YFe5P3 (Pnma) by r2SCAN → yttrium electric field gradient (V_zz) -1.51 ×10²¹ V/m², EFG asymmetry parameter η at the Y site 0.46
Bi5Sn2Sr4 (P2/m) by r²SCAN+rVV10 → tin electric field gradient (V_zz) -15.3 ×10²¹ V/m², EFG asymmetry parameter η at the Sn site 0.57
GaPtV (P21/m) by r2SCAN → vanadium electric field gradient (V_zz) -0.49 ×10²¹ V/m², EFG asymmetry parameter η at the V site 0.27, magnitude of C_Q(V) 0.619 MHz, V NQR frequency ν_NQR (highest line) 0.132 MHz, gallium electric field gradient (V_zz) -5.33 ×10²¹ V/m², EFG asymmetry parameter η at the Ga site 0.01
Ti2YBa3O8 (P-1) by r²SCAN+U → yttrium electric field gradient (V_zz) -3.54 ×10²¹ V/m², EFG asymmetry parameter η at the Y site 0.69
CrTl3Br6 (P21/c) by r²SCAN+U+rVV10 → chromium electric field gradient (V_zz) -0.22 ×10²¹ V/m², EFG asymmetry parameter η at the Cr site 0.44, magnitude of C_Q(Cr) 0.805 MHz, Cr NQR frequency ν_NQR (highest line) 0.415 MHz
SnRh2Ba (P63/mmc) by r2SCAN → tin electric field gradient (V_zz) 19.6 ×10²¹ V/m², EFG asymmetry parameter η at the Sn site 0.00
(ClF2)(AsF6) (C2/c) by r²SCAN+rVV10 → arsenic electric field gradient (V_zz) 8.28 ×10²¹ V/m², EFG asymmetry parameter η at the As site 0.25, magnitude of C_Q(As) 62.3 MHz, As NQR frequency ν_NQR (highest line) 31.5 MHz, chlorine electric field gradient (V_zz) -76.1 ×10²¹ V/m², EFG asymmetry parameter η at the Cl site 0.24
RuCuBa2O6 (I4/mmm) by r²SCAN+U → barium electric field gradient (V_zz) -1.91 ×10²¹ V/m², EFG asymmetry parameter η at the Ba site 0.00, magnitude of C_Q(Ba) 10.9 MHz, Ba NQR frequency ν_NQR (highest line) 5.45 MHz, copper electric field gradient (V_zz) -19.6 ×10²¹ V/m², EFG asymmetry parameter η at the Cu site 0.00
CsAgZrSe2S (P21/m) by r²SCAN+rVV10 → zirconium electric field gradient (V_zz) -5.74 ×10²¹ V/m², EFG asymmetry parameter η at the Zr site 0.35, magnitude of C_Q(Zr) 24.4 MHz, Zr NQR frequency ν_NQR (highest line) 7.16 MHz, sulfur electric field gradient (V_zz) 5.94 ×10²¹ V/m², EFG asymmetry parameter η at the S site 0.80
Co2PaCeP2 (P-3m1) by r2SCAN → cobalt electric field gradient (V_zz) 6.86 ×10²¹ V/m², EFG asymmetry parameter η at the Co site 0.00, magnitude of C_Q(Co) 69.7 MHz, Co NQR frequency ν_NQR (highest line) 14.9 MHz, phosphorus electric field gradient (V_zz) -0.66 ×10²¹ V/m², EFG asymmetry parameter η at the P site 0.00
AuY (Pnma) by r2SCAN → yttrium electric field gradient (V_zz) 4.45 ×10²¹ V/m², EFG asymmetry parameter η at the Y site 0.47
(H5O2)2(SeO4) (P-421c) by r²SCAN+rVV10 → selenium electric field gradient (V_zz) 0.49 ×10²¹ V/m², EFG asymmetry parameter η at the Se site 0.00
Rh2Hf2Sc (Cmcm) by r2SCAN → scandium electric field gradient (V_zz) 1.08 ×10²¹ V/m², EFG asymmetry parameter η at the Sc site 0.86, magnitude of C_Q(Sc) 5.75 MHz, Sc NQR frequency ν_NQR (highest line) 1.13 MHz
Pd2Sr2Ge (C2/c) by r2SCAN → strontium electric field gradient (V_zz) 6.83 ×10²¹ V/m², EFG asymmetry parameter η at the Sr site 0.90, magnitude of C_Q(Sr) 50.4 MHz, Sr NQR frequency ν_NQR (highest line) 7.82 MHz, palladium electric field gradient (V_zz) 14.1 ×10²¹ V/m², EFG asymmetry parameter η at the Pd site 0.37
FrCuCl6 (P-1) by r²SCAN+rVV10 → francium electric field gradient (V_zz) -15.1 ×10²¹ V/m², EFG asymmetry parameter η at the Fr site 0.59, copper electric field gradient (V_zz) -12.7 ×10²¹ V/m², EFG asymmetry parameter η at the Cu site 0.09, magnitude of C_Q(Cu) 67.3 MHz, Cu NQR frequency ν_NQR (highest line) 33.7 MHz
Ga3Ba2Te6O16F5 (P4/mbm) by r2SCAN → barium electric field gradient (V_zz) 9.20 ×10²¹ V/m², EFG asymmetry parameter η at the Ba site 0.47, magnitude of C_Q(Ba) 52.5 MHz, Ba NQR frequency ν_NQR (highest line) 27.2 MHz
Ga7Ag2La3 (R-3m) by r2SCAN → silver electric field gradient (V_zz) -3.31 ×10²¹ V/m², EFG asymmetry parameter η at the Ag site 0.00
Dy3InC (Pm-3m) by r2SCAN → indium electric field gradient (V_zz) 0.00 ×10²¹ V/m², carbon electric field gradient (V_zz) 0.00 ×10²¹ V/m²
Sc6Ga5Al (Immm) by r2SCAN → aluminum electric field gradient (V_zz) -0.18 ×10²¹ V/m², EFG asymmetry parameter η at the Al site 0.03, magnitude of C_Q(Al) 0.629 MHz, Al NQR frequency ν_NQR (highest line) 0.189 MHz
ZnHf4GeC2 (P-6m2) by r2SCAN → zinc electric field gradient (V_zz) -12.5 ×10²¹ V/m², EFG asymmetry parameter η at the Zn site 0.00, magnitude of C_Q(Zn) 36.8 MHz, Zn NQR frequency ν_NQR (highest line) 11.0 MHz, germanium electric field gradient (V_zz) -21.0 ×10²¹ V/m², EFG asymmetry parameter η at the Ge site 0.00
Cu2Nb3N (P4132) by r2SCAN → niobium electric field gradient (V_zz) 12.0 ×10²¹ V/m², EFG asymmetry parameter η at the Nb site 0.73, magnitude of C_Q(Nb) 93.1 MHz, Nb NQR frequency ν_NQR (highest line) 14.8 MHz, copper electric field gradient (V_zz) -1.19 ×10²¹ V/m², EFG asymmetry parameter η at the Cu site 0.00
AgSeO4 (P-1) by r2SCAN → selenium electric field gradient (V_zz) -0.87 ×10²¹ V/m², EFG asymmetry parameter η at the Se site 0.66
Pb5SrS6 (C2/m) by r²SCAN+rVV10 → strontium electric field gradient (V_zz) 0.049 ×10²¹ V/m², EFG asymmetry parameter η at the Sr site 0.82, magnitude of C_Q(Sr) 0.362 MHz, Sr NQR frequency ν_NQR (highest line) 0.057 MHz
Ga2YbH2 (P-3m1) by r2SCAN → gallium electric field gradient (V_zz) 6.24 ×10²¹ V/m², EFG asymmetry parameter η at the Ga site 0.00, magnitude of C_Q(Ga) 25.8 MHz, Ga NQR frequency ν_NQR (highest line) 12.9 MHz, hydrogen electric field gradient (V_zz) 0.44 ×10²¹ V/m², EFG asymmetry parameter η at the H site 0.00
NiZnFrF6 (Imma) by r²SCAN+U → nickel electric field gradient (V_zz) -13.8 ×10²¹ V/m², EFG asymmetry parameter η at the Ni site 0.01, magnitude of C_Q(Ni) 54.0 MHz, Ni NQR frequency ν_NQR (highest line) 27.0 MHz
Zn5Pt6Ti (C2/m) by r2SCAN → titanium electric field gradient (V_zz) -1.66 ×10²¹ V/m², EFG asymmetry parameter η at the Ti site 0.48, magnitude of C_Q(Ti) 9.90 MHz, Ti NQR frequency ν_NQR (highest line) 2.07 MHz
YRb2CsF6 (C2/m) by r2SCAN → cesium electric field gradient (V_zz) -7.83 ×10²¹ V/m², EFG asymmetry parameter η at the Cs site 0.05, magnitude of C_Q(Cs) 0.649 MHz, Cs NQR frequency ν_NQR (highest line) 0.139 MHz, rubidium electric field gradient (V_zz) -3.76 ×10²¹ V/m², EFG asymmetry parameter η at the Rb site 0.86
Hg3ZrSe2Br6 (P21/c) by r²SCAN+rVV10 → zirconium electric field gradient (V_zz) 1.91 ×10²¹ V/m², EFG asymmetry parameter η at the Zr site 0.24, magnitude of C_Q(Zr) 8.11 MHz, Zr NQR frequency ν_NQR (highest line) 2.41 MHz, selenium electric field gradient (V_zz) -15.4 ×10²¹ V/m², EFG asymmetry parameter η at the Se site 0.17
InPd2Sr2 (Fdd2) by r2SCAN → strontium electric field gradient (V_zz) -5.35 ×10²¹ V/m², EFG asymmetry parameter η at the Sr site 0.70, magnitude of C_Q(Sr) 39.5 MHz, Sr NQR frequency ν_NQR (highest line) 6.31 MHz, palladium electric field gradient (V_zz) -9.13 ×10²¹ V/m², EFG asymmetry parameter η at the Pd site 0.69
AlLaCa2 (P4mm) by r2SCAN → lanthanum electric field gradient (V_zz) -3.63 ×10²¹ V/m², EFG asymmetry parameter η at the La site 0.00, magnitude of C_Q(La) 18.1 MHz, La NQR frequency ν_NQR (highest line) 3.88 MHz, aluminum electric field gradient (V_zz) -1.12 ×10²¹ V/m², EFG asymmetry parameter η at the Al site 0.00
BiYO3 (C2/c) by r2SCAN → bismuth electric field gradient (V_zz) -52.8 ×10²¹ V/m², EFG asymmetry parameter η at the Bi site 0.47, magnitude of C_Q(Bi) 539 MHz, Bi NQR frequency ν_NQR (highest line) 88.2 MHz
Sr2Pd6AlAs (R-3m) by r2SCAN → strontium electric field gradient (V_zz) -2.84 ×10²¹ V/m², EFG asymmetry parameter η at the Sr site 0.00, magnitude of C_Q(Sr) 20.9 MHz, Sr NQR frequency ν_NQR (highest line) 3.48 MHz, aluminum electric field gradient (V_zz) -5.72 ×10²¹ V/m², EFG asymmetry parameter η at the Al site 0.00